Calculated properties

Crystal; Method; Minimum adsorbate–surface C–Co distance [angstrom]; Maximum C-N bond length within the adsorbate [angstrom]; Intra-adsorbate C–C bond length [angstrom]
CH3N(C)CHCN(C)CH3 adsorbed on Co(0001); rev-vdW-DF2; 1.82; 1.46; 1.38